1. cubic pyrochlore Ca2Ta2O7(110) on top of t-ZrO2(001), coincidence cell 3: r2SCAN+rVV10 with HSE06 band edges valence band offset (Ca2Ta2O7 relative to ZrO2) 1.25 eV, conduction band offset (Ca2Ta2O7 relative to ZrO2) -0.731 eV
2. F-43m BP(110) on Pnma MgB4(101): r2SCAN+rVV10 with HSE06 band edges valence band offset (BP relative to MgB4) -0.877 eV, conduction band offset (BP relative to MgB4) 0.399 eV
3. P63/mmc InGaO3(0001) on P63/mmc WSe2(0001): r2SCAN+rVV10 with HSE06 band edges valence band offset (InGaO3 relative to WSe2) -3.70 eV, conduction band offset (InGaO3 relative to WSe2) -1.82 eV
4. cubic InAs(110) on top of spinel MgSc2S4(110): r2SCAN+rVV10 with HSE06 band edges valence band offset (InAs relative to MgSc2S4) 1.17 eV, conduction band offset (InAs relative to MgSc2S4) -1.14 eV
5. Pnma YFeO3(100) on R-3c LaAlO3(11-20): r2SCAN+rVV10 with HSE06 band edges valence band offset (YFeO3 relative to LaAlO3) 0.596 eV, conduction band offset (YFeO3 relative to LaAlO3) -1.02 eV
6. orthorhombic KO(111) on top of monoclinic ScNbO4(010): r2SCAN+rVV10 with HSE06 band edges valence band offset (KO relative to ScNbO4) 2.86 eV, conduction band offset (KO relative to ScNbO4) 1.96 eV
7. orthorhombic MgSiN2(010) on top of loellingite FeAs2(010): r2SCAN+rVV10 with HSE06 band edges valence band offset (MgSiN2 relative to FeAs2) -1.61 eV, conduction band offset (MgSiN2 relative to FeAs2) 2.65 eV
8. B1 KI(100) on top of tetragonal SnO2(100): r2SCAN+rVV10 with HSE06 band edges valence band offset (KI relative to SnO2) 1.69 eV, conduction band offset (KI relative to SnO2) 3.54 eV
9. cubic InP(110) on top of orthorhombic RuAs2(010): r2SCAN+rVV10 with HSE06 band edges valence band offset (InP relative to RuAs2) -0.174 eV, conduction band offset (InP relative to RuAs2) 0.210 eV
10. rhombohedral FeBO3(0001) on top of antifluorite Na2Te(111): r2SCAN+rVV10 with HSE06 band edges valence band offset (FeBO3 relative to Na2Te) -2.68 eV, conduction band offset (FeBO3 relative to Na2Te) -1.66 eV
11. P21/c XeF3(10-1) on R-3m Bi2Se3(0001): r2SCAN+rVV10 with HSE06 band edges valence band offset (XeF3 relative to Bi2Se3) -3.22 eV, conduction band offset (XeF3 relative to Bi2Se3) 0.795 eV
12. trigonal SrMg2Bi2(0001) on top of hexagonal AgCoO2(0001): r2SCAN+rVV10 with HSE06 band edges valence band offset (SrMg2Bi2 relative to AgCoO2) 1.64 eV, conduction band offset (SrMg2Bi2 relative to AgCoO2) -0.592 eV
13. cubic CdS(110) on top of cubic antiperovskite K3AuO(110): r2SCAN+rVV10 with HSE06 band edges valence band offset (CdS relative to K3AuO) -1.42 eV, conduction band offset (CdS relative to K3AuO) -0.722 eV
14. Fdd2 Ag2O3(010) on P-3m1 ZrSe2(0001): r2SCAN+rVV10 with HSE06 band edges valence band offset (Ag2O3 relative to ZrSe2) -0.670 eV, conduction band offset (Ag2O3 relative to ZrSe2) 0.185 eV
15. P4mm PbTiO3(100) on F-43m NbFeSb(110): r2SCAN+rVV10 with HSE06 band edges valence band offset (PbTiO3 relative to NbFeSb) -1.86 eV, conduction band offset (PbTiO3 relative to NbFeSb) -0.259 eV
16. orthorhombic RbO(011) on top of hexagonal WSe2(0001): r2SCAN+rVV10 with HSE06 band edges valence band offset (RbO relative to WSe2) 0.378 eV, conduction band offset (RbO relative to WSe2) 2.46 eV
17. Fm-3m KF(100) on Pca21 ZrO2(100): r2SCAN+rVV10 with HSE06 band edges valence band offset (KF relative to ZrO2) -1.91 eV, conduction band offset (KF relative to ZrO2) 0.993 eV
18. cubic RbI(100) on top of cubic ZnS(110): r2SCAN+rVV10 with HSE06 band edges valence band offset (RbI relative to ZnS) -0.0178 eV, conduction band offset (RbI relative to ZnS) 1.18 eV
19. P42/mnm FeF2(101) on P-31m BaSb2O6(11-20): r2SCAN+rVV10 with HSE06 band edges valence band offset (FeF2 relative to BaSb2O6) 3.27 eV, conduction band offset (FeF2 relative to BaSb2O6) 2.11 eV
20. orthorhombic AlInN2(100) [wurtzite (11-20)] on top of cubic SrTiO3(100): r2SCAN+rVV10 with HSE06 band edges valence band offset (AlInN2 relative to SrTiO3) 0.926 eV, conduction band offset (AlInN2 relative to SrTiO3) 0.106 eV
21. P42/mnm ZnF2(110) on Fd-3m Ge(110), fit 2: r2SCAN+rVV10 with HSE06 band edges valence band offset (ZnF2 relative to Ge) -4.63 eV, conduction band offset (ZnF2 relative to Ge) 0.856 eV
22. P-3m1 SrMg2N2(0001) on P63mc ZnO(10-10): r2SCAN+rVV10 with HSE06 band edges valence band offset (SrMg2N2 relative to ZnO) 1.48 eV, conduction band offset (SrMg2N2 relative to ZnO) 1.91 eV
23. R-3m KDyS2(10-14) on Pnma Sb2Se3(101): r2SCAN+rVV10 with HSE06 band edges (remark: 4f levels left out) valence band offset (KDyS2 relative to Sb2Se3) -0.0320 eV, conduction band offset (KDyS2 relative to Sb2Se3) 1.79 eV
24. tetragonal InGaAs2(112) [zincblende (110)] on top of orthorhombic LaYO3(001), coincidence cell 4: r2SCAN+rVV10 with HSE06 band edges valence band offset (InGaAs2 relative to LaYO3) 2.32 eV, conduction band offset (InGaAs2 relative to LaYO3) -3.48 eV